r²SCAN gives a (101)-oriented Nb2 Si1 surface (space group No. 140) (3.9 Å slab) a vacuum work function of 4.01 eV.
HSEsol gives a slab model of the (100) surface of I5 In4 Rb1 (thickness ≈ 11 Å, indexed as {310} in the underlying cubic cell, Au substituted for the outermost In) a computed band gap of 2.13 eV.